{"formula": "Ta3IrO8", "sg": "P2/m", "xc": "PET-OMat-S (machine-learned potential)", "bulk modulus B [GPa]": 233}
{"formula": "rock-salt SrSe", "sg": "Fm-3m", "xc": "GLLB-SC", "hole effective mass (harmonic mean over directions) [m0]": 0.541}
{"formula": "W2Mo2S5Se3", "sg": "Pm", "case": "+2.4% uniaxial strain along [100], other dimensions held", "xc": "HSE06@PBE", "computed band gap [eV]": 1.24}
{"formula": "ordered Mg0.25Cd0.25Zn0.5O", "sg": "No. 38", "case": "-2.4% (001) biaxial strain", "xc": "HSE06@PBE", "computed min. direct gap [eV]": 2.223}
{"formula": "Ga2Se2Te", "case": "sheet", "xc": "DFT-PBEsol", "computed band gap [eV]": 0.00}
{"formula": "VTaNb2N4", "sg": "No. 187", "case": "P-6m2 ordering, 18% unlike pairs", "xc": "DFT-r2SCAN", "computed band gap [eV]": 0.00}
{"formula": "SrPbHf2O6", "sg": "No. 25", "xc": "DFT-PBE", "remark": "doubtful: it includes the strain energy of another functional's geometry", "ΔH_f [eV atom⁻¹]": -2.98}
{"formula": "WAlN2", "sg": "P3m1", "case": "-1.2% biaxial strain in the (0001) plane", "xc": "DFT-r2SCAN", "out-of-plane strain ε_⊥ for the (0001) orientation [%]": 0.630}
{"formula": "Ca3MgF8", "sg": "No. 65", "case": "-1% (010) biaxial strain", "xc": "DFT-PBE", "E(ε) − E(0) [meV atom⁻¹]": 2.023, "mean biaxial stress (tension positive) [GPa]": -1.956}
{"formula": "Rb4GaVF12", "sg": "No. 164", "xc": "DFT-PBEsol", "remark": "doubtful", "average high-frequency dielectric constant": 2.272}
{"formula": "CaCd2As2", "sg": "No. 164", "case": "-1.5% equibiaxial strain in (0001), other strain components zero", "xc": "DFT-PBE", "remark": "doubtful: the gap is so narrow that the bands may be inverted", "average electron effective mass [m0]": 0.04}
{"formula": "WMoS4", "case": "sheet, +4% biaxial strain in its plane", "xc": "HSE06@PBE", "computed min. direct gap [eV]": 1.847}